First-principles data

Within r²SCAN, In5GaP3Sb3 in P3m1 is found to have an E_form of -0.3 eV per atom.